First-principles data

substitutional Ti at the Si site 4.9 Å below the Ni/Si-terminated NiSi(111) surface, c > a > b cell setting
functional: rev-vdW-DF2
z(Ti) − z(top atoms of clean surface): -4.71 Å
Ti displacement from the ideal lattice site: 0.32 Å
distance between Ti and the closest Ni atom: 2.37 Å
distance between Ti and the closest Si atom: 2.75 Å
atoms-in-molecules (AIM) charge of titanium: 1.30 e
Δr_max (host atoms): 0.34 Å

Ti-doped Rh(110) (one substitutional dopant, site 4.0 Å below the surface)
functional: rev-vdW-DF2
z(Ti) − z(top atoms of clean surface): -3.90 Å
Ti displacement from the ideal lattice site: 0.05 Å
distance between Ti and the closest Rh atom: 2.66 Å
atoms-in-molecules (AIM) charge of titanium: 1.40 e
Δr_max (host atoms): 0.06 Å

ScSi(010) slab with one Ti atom substituted at the Si site 5.4 Å below its Sc-terminated surface, axes c < a < b
functional: rev-vdW-DF2
remark: run without spin, though it may be magnetic
z(Ti) − z(top atoms of clean surface): -5.26 Å
Ti displacement from the ideal lattice site: 0.13 Å
distance between Ti and the closest Si atom: 2.51 Å
distance between Ti and the closest Sc atom: 2.81 Å
atoms-in-molecules (AIM) charge of titanium: -0.25 e
Δr_max (host atoms): 0.18 Å

Al/Co-terminated CoAl(110) with one outermost Al atom replaced by Ti
functional: rev-vdW-DF2
z(Ti) − z(top atoms of clean surface): -0.02 Å
Ti displacement from the ideal lattice site: 0.02 Å
distance between Ti and the closest Co atom: 2.46 Å
distance between Ti and the closest Al atom: 2.87 Å
atoms-in-molecules (AIM) charge of titanium: 1.13 e
Δr_max (host atoms): 0.06 Å

Ti in place of one Ta atom 1.3 Å below the Al-terminated Al3Ta(110) surface
functional: rev-vdW-DF2
z(Ti) − z(top atoms of clean surface): -1.21 Å
Ti displacement from the ideal lattice site: 0.05 Å
distance between Ti and the closest Al atom: 2.70 Å
atoms-in-molecules (AIM) charge of titanium: 0.82 e
Δr_max (host atoms): 0.04 Å

RuAl(110) slab with one Ti atom substituted at the Al site 2.1 Å below its Al/Ru-terminated surface
functional: rev-vdW-DF2
z(Ti) − z(top atoms of clean surface): -2.08 Å
Ti displacement from the ideal lattice site: 0.04 Å
distance between Ti and the closest Ru atom: 2.59 Å
distance between Ti and the closest Al atom: 2.97 Å
atoms-in-molecules (AIM) charge of titanium: 1.32 e
Δr_max (host atoms): 0.05 Å

RhAl(110) slab with one Ti atom substituted at the Al site 4.3 Å below its Al/Rh-terminated surface
functional: rev-vdW-DF2
z(Ti) − z(top atoms of clean surface): -4.27 Å
Ti displacement from the ideal lattice site: 0.04 Å
distance between Ti and the closest Rh atom: 2.54 Å
distance between Ti and the closest Al atom: 3.00 Å
atoms-in-molecules (AIM) charge of titanium: 1.39 e
Δr_max (host atoms): 0.06 Å

Ti-doped Pd(111) (one substitutional dopant, site 4.5 Å below the surface)
functional: rev-vdW-DF2
z(Ti) − z(top atoms of clean surface): -4.48 Å
Ti displacement from the ideal lattice site: 0.03 Å
distance between Ti and the closest Pd atom: 2.69 Å
atoms-in-molecules (AIM) charge of titanium: 1.49 e
Δr_max (host atoms): 0.04 Å

Ti in place of one Si atom 0.5 Å below the Si/Ti-terminated C54-TiSi2(131) surface, unit cell with a < b < c
functional: rev-vdW-DF2
z(Ti) − z(top atoms of clean surface): -0.43 Å
Ti displacement from the ideal lattice site: 0.30 Å
distance between Ti and the closest Si atom: 2.52 Å
distance d(Ti–Ti) to the nearest Ti: 2.69 Å
atoms-in-molecules (AIM) charge of titanium: 0.93 e
Δr_max (host atoms): 0.25 Å

Ti in place of one Si atom 2.3 Å below the Mo/Si-terminated tetragonal MoSi2(110) surface
functional: rev-vdW-DF2
z(Ti) − z(top atoms of clean surface): -2.18 Å
Ti displacement from the ideal lattice site: 0.09 Å
distance between Ti and the closest Mo atom: 2.53 Å
distance between Ti and the closest Si atom: 2.61 Å
atoms-in-molecules (AIM) charge of titanium: 1.14 e
Δr_max (host atoms): 0.15 Å

Ti-doped Ta(110) (one substitutional dopant, site 4.6 Å below the surface)
functional: rev-vdW-DF2
z(Ti) − z(top atoms of clean surface): -4.58 Å
Ti displacement from the ideal lattice site: 0.00 Å
distance between Ti and the closest Ta atom: 2.85 Å
atoms-in-molecules (AIM) charge of titanium: 0.91 e
Δr_max (host atoms): 0.02 Å

Ti_Si defect in the topmost plane of the Si-terminated (011) surface of IrSi, c > a > b cell setting
functional: rev-vdW-DF2
z(Ti) − z(top atoms of clean surface): 0.38 Å
Ti displacement from the ideal lattice site: 0.40 Å
distance between Ti and the closest Ir atom: 2.49 Å
distance between Ti and the closest Si atom: 2.76 Å
atoms-in-molecules (AIM) charge of titanium: 1.29 e
Δr_max (host atoms): 0.21 Å

substitutional Ti at a lattice site 0.8 Å below the stepped Ru(101̄5) surface
functional: rev-vdW-DF2
z(Ti) − z(top atoms of clean surface): -0.62 Å
Ti displacement from the ideal lattice site: 0.14 Å
distance between Ti and the closest Ru atom: 2.61 Å
atoms-in-molecules (AIM) charge of titanium: 1.24 e
Δr_max (host atoms): 0.04 Å

substitutional Ti at the W site 3.1 Å below the Si-terminated (112) surface of tetragonal WSi₂
functional: rev-vdW-DF2
z(Ti) − z(top atoms of clean surface): -3.07 Å
Ti displacement from the ideal lattice site: 0.07 Å
distance between Ti and the closest Si atom: 2.62 Å
distance between Ti and the closest W atom: 3.14 Å
atoms-in-molecules (AIM) charge of titanium: 1.10 e
Δr_max (host atoms): 0.37 Å

Ti-doped W(100) (one substitutional dopant, site 3.1 Å below the surface)
functional: rev-vdW-DF2
z(Ti) − z(top atoms of clean surface): -3.07 Å
Ti displacement from the ideal lattice site: 0.01 Å
distance between Ti and the closest W atom: 2.73 Å
atoms-in-molecules (AIM) charge of titanium: 1.12 e
Δr_max (host atoms): 0.02 Å

IrAl(110) slab with one Ti atom substituted at the Al site 2.2 Å below its Al/Ir-terminated surface
functional: rev-vdW-DF2
z(Ti) − z(top atoms of clean surface): -2.15 Å
Ti displacement from the ideal lattice site: 0.09 Å
distance between Ti and the closest Ir atom: 2.49 Å
distance between Ti and the closest Al atom: 2.98 Å
atoms-in-molecules (AIM) charge of titanium: 1.46 e
Δr_max (host atoms): 0.07 Å

Ti in place of one Ni atom 0.7 Å below the Ni-terminated δ-Ni2Si(100) surface, axes b < a < c
functional: rev-vdW-DF2
remark: a host atom moved far off its site
z(Ti) − z(top atoms of clean surface): -0.67 Å
Ti displacement from the ideal lattice site: 0.56 Å
distance between Ti and the closest Ni atom: 2.36 Å
distance between Ti and the closest Si atom: 2.50 Å
atoms-in-molecules (AIM) charge of titanium: 1.22 e
Δr_max (host atoms): 1.20 Å

single Ti impurity on a subsurface Ni site 3.4 Å deep in ferromagnetic Ni(100)
functional: rev-vdW-DF2
z(Ti) − z(top atoms of clean surface): -3.43 Å
Ti displacement from the ideal lattice site: 0.01 Å
distance between Ti and the closest Ni atom: 2.47 Å
atoms-in-molecules (AIM) charge of titanium: 1.27 e
change in the slab's magnetic moment: -3.7 μB
Δr_max (host atoms): 0.07 Å

NbSi₂(101̄2) slab with one Ti atom substituted at the Nb site 1.2 Å below its Si-terminated surface
functional: rev-vdW-DF2
z(Ti) − z(top atoms of clean surface): -1.17 Å
Ti displacement from the ideal lattice site: 0.02 Å
distance between Ti and the closest Si atom: 2.56 Å
atoms-in-molecules (AIM) charge of titanium: 1.14 e
Δr_max (host atoms): 0.04 Å